Computed values

Compound; Symmetry; Method; Result
Pd₂PbSn₃; Fmm2; r²SCAN; "rigidity modulus 27 GPa; E 74 GPa"
Y2Si2O7; P21/c; HSE; calculated min. direct gap 6.73 eV